DFT results

Calculations on the band of the Si-O stretch of OH bonded to Si (mixed with the bend of OH bonded to Si; motion of the slab's own bonds; 3 modes per cell) at the reacting site before the step Hf-O-H* + ZrCl4 → Hf-O-ZrCl3* + HCl (earlier: HfCl4 binds at O-H and loses Cl as HCl, then H2O replaces the grafted group's Cl with OH, releasing HCl (three times)) on α-cristobalite SiO₂(101) surface with 4.9 single silanol groups per nm² (simulation cell of 1.6 nm²) with r²SCAN+rVV10 (remark: such values missed their lab check in r2SCAN+rVV10) yield a harmonic wavenumber of the band's lowest mode of 911 cm-1 and a harmonic wavenumber of the band's highest mode of 962 cm-1. With optB88-vdW//rev-vdW-DF2, we obtain for an adlayer of NH3 on Mo(111) (1.2 nm² cell) a mean adsorption energy per adsorbate (negative if bound) (0.8 per nm²) of -1.09 eV, a mean adsorption energy per adsorbate (negative if bound) (3.3 per nm²) of -0.98 eV, a mean adsorption energy per adsorbate (negative if bound) (5.8 per nm²) of -0.86 eV, a mean adsorption energy per adsorbate (negative if bound) (7.5 per nm²) of -0.75 eV and a mean adsorption energy per adsorbate (negative if bound) (9.2 per nm²) of -0.63 eV. With rev-vdW-DF2, we obtain for the reaction WOCl4* → WOCl3* + Cl* on W(110) (remark: this method missed its lab check; it probably has a faster way to split; no saddle, as the path falls straight to the products; the top lies below the separated reactants or products) an energy of the proposed path's top above the adsorbed reactant of -0.03 eV and an energy of the proposed path's top relative to the gas-phase reactant of -4.77 eV. With DD-RSH-CAM, we obtain for the point defect In_Zr in t-ZrO₂ (remark: this charge state isn't settled) a distance from the In atom to its nearest neighbour, O (charge +1) of 2.08 Å, a displacement of the In atom from the lattice site (charge +1) of 0.04 Å, a distance from the In atom to its nearest neighbour, O (charge -1) of 2.11 Å, a displacement of the In atom from the lattice site (charge -1) of 0.01 Å, a distance from the In atom to its nearest neighbour, O (charge -3) of 2.48 Å and a displacement of the In atom from the lattice site (charge -3) of 0.00 Å. Calculations on PtGa (P213) (r2SCAN structure) with LAK + Boltzmann transport with a constant mean free path (remark: the same calculation in r2SCAN missed its lab check) yield an ordinary weak-field Hall coefficient at 295 K (negative if electron-like) of 13.7 ×10⁻¹⁰ m³/C. Calculations on the gas-phase reaction Sn(nBu)Cl3 → SnHCl3 + C4H8 (C4H8: 1-butene) with r²SCAN-D4//PBE0-D3(BJ) (remark: not checked against measurements) yield an activation enthalpy at 298 K (one step) of 264.6 kJ/mol. With CCSD(T)//PBE0-D3(BJ), we obtain for the gas-phase reaction SnH3(NEt2) → SnH3(NHEt) + C2H4 (remark: not checked against measurements) an activation enthalpy at 298 K (one step) of 258.6 kJ/mol. Calculations on the Mo/o-Hf₀.₅Zr₀.₅O₂/Mo stack in short circuit ((001)-oriented Pca2_1 film, (110)-oriented metal) (8 cation planes thick, ordered alloy, bcc Mo strained to fit the film, abrupt single-domain model, polarization counted from cubic fluorite, with Nb in place of all the outermost cations and 1/2 O added for each outermost cation at its top interface) with RPBE on r²SCAN+rVV10 geometries (remark: not checked against measurements; such voltages were far off in lab checks, mostly with the wrong sign) yield a built-in voltage (top electron barrier minus bottom, at zero displacement field) of 0.31 V. Calculations on CH3NC(CH3)NCH2 adsorbed on Al/Sc-terminated Al3Sc(111) with rev-vdW-DF2 yield a shortest bond from adsorbate C to surface Al of 2.15 Å, a shortest bond from adsorbate C to surface Sc of 2.49 Å, a shortest bond from adsorbate N to surface Al of 2.01 Å, a shortest bond from adsorbate N to surface Sc of 2.21 Å, a longest C-N bond length within the adsorbate of 1.47 Å and a C-C bond length within the adsorbate of 1.50 Å. With r²SCAN on r²SCAN+rVV10 geometries, we obtain for an I atom (bonded to Ti, and to Ru of the surface) of intact adsorbed TiI4 on Ru(0001), with a quarter layer of O in hcp hollows (2×2) (coverage 0.99 per nm²) (remark: partly dissociated, with a bond stretched by over 18%; at best metastable, as a reacted form is lower; a bond of the surface opens) a Bader charge of I (ground state) of -0.32 e, a Bader charge of I (with the core hole, counting its charge) of 0.05 e and an adsorbate's gain of Bader electrons with the core hole (which overstates the charge transfer) of 0.76. Calculations on the gas-phase reaction Hf(MeCp)2(CH3)2 + Si(O)(OSiH3)2 → Hf(OSi(CH3)(OSiH3)2)(MeCp)2(CH3) (second reactant: a molecular model of a silanone, which is an Si=O; surface modeled: silica) with ωB97X-D3(BJ) yield a reaction entropy at 298 K and 1 bar of -199.6 J/(mol K) and a zero-point contribution to the reaction enthalpy of 10.6 kJ/mol. Calculations on Pd on Ti's site in amorphous Ti42C17N41 (mean over sites) with PBEsol on r²SCAN geometries (remark: not checked against measurements; a learned potential made the glass) yield a substitution energy (against bulk Pd and bulk Ti) of 4.09 eV. With rev-vdW-DF2//r²SCAN+rVV10, we obtain for MeOH adsorbed on GaN(0001), with NH2 on three in four of the top Ga atoms and NH3 on the rest (coverage 0.95 × 10¹⁴ cm⁻², molecular state) (remark: not checked against measurements; the slab has an unscreened polarization field) an adsorption energy (negative if bound) of -0.38 eV. Calculations on the aqueous conversion of [Sb(NH2OH)(OH)3] (seesaw, singlet, ligand bound by 1 amine N, protonated at O on N) to [Sb(NH2O)(OH)2] (trigonal pyramidal, singlet, ligand bound by 1 O on N) (balanced by liquid water; ligand, in any protonation state: hydroxylamine) with PBE0-D3(BJ)/SMD//B3LYP-D4 with no outer waters (remark: not checked against measurements) yield a standard Gibbs energy change at 25 °C of 1.7 kJ/mol. Calculations on the gas-phase dissociative ionization e⁻ + MoCp(CO)(NO) → MoCp(CO) + NO⁺ + 2 e⁻ with ωB97M-V//ωB97X-D3(BJ) (remark: not checked against measurements; far from the other functionals; a ground state's spin is unsure) yield a thermochemical threshold energy at 0 K of 12.34 eV. With RPBE//rev-vdW-DF2, we obtain for Sc(CH3NC(CH3)NCH2) adsorbed on Sc/Si-terminated ScSi(010) (axes c < a < b) (remark: the same calculation in rev-vdW-DF2 missed its lab check) a formation energy (against Sc(s), CH4(g), NH3(g) and H2(g)) of 4.86 eV. With r²SCAN+rVV10//rev-vdW-DF2, we obtain for dissociation of adsorbed CH₃C(CH₂)(CH₃)N into CH₃C(CH₂)CH₃* and N* on Si-terminated TaSi₂(101̄2) (remark: the same calculation in rev-vdW-DF2 missed its lab check; the surface itself rearranges; the barrier may be far too high, as the path may not begin at the reactant's lowest pose) an activation barrier from the adsorbed reactant of 0.92 eV. Calculations on Sc-O bond breaking by F⁻(aq) in Sc₂O₃ modeled as a Sc(OH)₂(H₂O)-OSc(OH)₂(H₂O) cluster (alternative path (not the lowest found) with the incoming ligand adding to the metal first, 3 extra explicit waters, 1 M etchant) with r²SCAN-D4/SMD//B3LYP-D4 (remark: this method missed its lab check; the metal has fewer neighbors than in many solids, so may react far more easily than its film; the metal may hold too few waters; ωB97M-V's barriers on metals are below measured ones; forms with a further bridge, which can be much lower, were left out) yield a Gibbs energy barrier at 25 °C (largest rise from the reactants or any minimum reached first) of 46.6 kJ/mol. With HSE06 on r²SCAN geometries, we obtain for a Ga atom (bonded to 4 O at 1.84 to 1.88 Å) in InGaZnO₄ in the amorphous phase (non-defective cell, melt-quench realization 6) (remark: such values missed their lab check; a learned potential made the glass) a quadrupole coupling C_Q of ⁷¹Ga of 17.0 MHz. With DLPNO-CCSD(T)/CBS//B3LYP-D4 plus ωB97M-V/SMD solvation, we obtain for the aqueous cleavage of the Si-O bond of SiH(SiH3)2-OH (a cluster model of silicon) by HF with H3O⁺ (1 M pre-complexed etchant, +3 explicit H2O, associative route) (remark: this method missed its lab check; no saddle was found, so a constrained structure stands in for it) a Gibbs energy of the second transition state relative to the separated reactants (Si-O breaks, 25 °C) of 25.7 kJ/mol. Calculations on (1-ethyl-1,4-cyclohexadiene)(ethylbenzene)ruthenium adsorbed on AlN(0001), with NH2 on three in four of the top Al atoms and NH3 on the rest (1.00 nm² cell) with transition-state theory on ωB97M-V//r²SCAN+rVV10 (remark: not checked against measurements; crowded by its periodic images; the polar slab has an unscreened field) yield a Arrhenius activation energy of molecular desorption (250 °C) of 0.94 eV, a log10 of the rate constant of molecular desorption in s⁻¹ (150 °C) of 7.0, a log10 of the rate constant of molecular desorption in s⁻¹ (250 °C) of 9.2, a log10 of the rate constant of molecular desorption in s⁻¹ (350 °C) of 10.6 and a log10 of the rate constant of molecular desorption in s⁻¹ (450 °C) of 11.6. Calculations on an O atom (bonded to 2 Ga and 1 Zn at 1.87 to 2.20 Å) in amorphous In-Ga-Zn-O (In:Ga:Zn = 1:3:2) (non-defective cell, melt-quench realization 1) with r2SCAN (remark: such values missed their lab check; a learned potential made the glass) yield a quadrupole coupling C_Q of ¹⁷O of 5.68 MHz and a field-gradient asymmetry η of 0.66. With rev-vdW-DF2//r²SCAN+rVV10, we obtain for the reaction [C4H9S]* + HfCp2Me2 → Me* + [C4H9S]Hf(C5H5)2Me (HfCp2Me2 = bis(cyclopentadienyl)dimethylhafnium) at a full inhibitor layer of butanethiol (bound by BuSH + OH* → C4H9S* + H2O; 3.3 per nm²), less one molecule per cell, on a-HfO₂ slab with 6.7 surface OH per nm² (supercell area of 1.19 nm²) (remark: not checked against measurements; one patch of a glass that a learned potential made) a reaction energy (from the separated reactants to the adsorbed products) of 0.45 eV and a reaction energy (from the separated reactants to the separated products) of 1.36 eV. Calculations on gaseous Te(OH)(OMe)⁺ (doublet, cation of: hydroxo(methoxo)tellurium) with ωB97X-D3(BJ) yield a Hirshfeld charge on the Te atom of 0.91 e, a Hirshfeld charge on the hydroxo ligand of 0.01 e, a Hirshfeld charge on the methoxo ligand of 0.08 e, a Hirshfeld spin population on the Te atom of 0.72, a Hirshfeld spin population on the hydroxo ligand of 0.11 and a Hirshfeld spin population on the methoxo ligand of 0.17. With harmonic transition-state theory on optB88-vdW//rev-vdW-DF2, we obtain for the decomposition of surface-bound Co(CH₃C(O)CHC(CH₂)O)(acac) to adsorbed cobalt mono(acetylacetonate) and adsorbed CH₃C(O)CHC(CH₂)O on the cobalt (0001) surface (acac: acetylacetonate) (remark: the same calculation in rev-vdW-DF2 missed its lab check on barriers; no saddle, and the path may rise further) a log10 of the forward rate constant in s⁻¹ (200 °C) of 5.0, a log10 of the forward rate constant in s⁻¹ (300 °C) of 6.5, a log10 of the forward rate constant in s⁻¹ (400 °C) of 7.5 and a log10 of the backward rate constant in s⁻¹ (300 °C, per site at unit coverages) of 10.0. With ωB97M-V//ωB97X-D3(BJ), we obtain for the gas-phase dissociation C2H3F⁺ → CH2=CF + H⁺ (parent molecule: fluoroethylene) (remark: not checked against measurements) a dissociation energy at 0 K of 8.17 eV. Calculations on the gas-phase dissociation GeH2(OH2)⁺ → GeH2⁺ (as loosely held pieces) + H2O with ωB97M-V//ωB97X-D3(BJ) (remark: not checked against measurements) yield a dissociation energy at 0 K of 1.50 eV. With ωB97M-V/SMD//B3LYP-D4 with 12 explicit outer waters plus a DLPNO-CCSD(T) correction found without them, we obtain for the aqueous-phase conversion of [MoO₃(H₃SiO₄)]⁻ to [MoO₃(H₂SiO₄)]²⁻ with release of H⁺ (ligand, in any protonation state: silicate) (remark: the same calculation in ωB97M-V/SMD missed its lab check; the method's mean absolute error on like measurements is 1.9 log units) a pKa at 25 °C of 12.1. With LDA, we obtain for polar orthorhombic (Pca21) HfO2 with Ba on 3.12% of the cation sites and compensating vacancies on 1.56% of the O sites (clamped to the polar phase's (111) plane at 0% biaxial strain, in its own lowest orientation, one quasi-random Hf31BaO63 cell) (remark: not checked against measurements) a shortest edge of the pseudocubic cell of 4.980 Å, a middle edge of the pseudocubic cell of 5.019 Å and a longest edge of the pseudocubic cell of 5.202 Å. Calculations on the etch step (*Si)3SiCl + MeOH(g) → (*Si)3Si(OCH3) + HCl(g) (MeOH replacing Cl) on Si(111), with one Cl on each top Si atom (1.15 nm² cell) with transition-state theory on r²SCAN+rVV10 (remark: this method missed its lab check on barriers) yield a log10 of the rate of crossing the barrier in s⁻¹ (from the gas at 1 Torr, per free site, 25 °C) of -25.3, a log10 of the rate of crossing the barrier in s⁻¹ (from the gas at 1 Torr, per free site, 250 °C) of -14.1, a log10 of the rate of crossing the barrier in s⁻¹ (from the gas at 1 Torr, per free site, 600 °C) of -8.1, a log10 of the rate constant of crossing the barrier in s⁻¹ (from the adsorbed state, 25 °C) of -17.8 and a log10 of the rate constant of crossing the barrier in s⁻¹ (from the adsorbed state, 250 °C) of -5.6. With ωB97M-V//ωB97X-D3(BJ), we obtain for the gas-phase dissociation SnCl(NMe2) → SnCl + NMe2 (remark: not checked against measurements) a bond dissociation energy at 0 K of 2.72 eV. Calculations on intact adsorbed EtSH on bare TiN(100) (coverage 0.86 per nm²) with r²SCAN on r²SCAN+rVV10 geometries yield a work function with the adsorbate of 2.29 eV.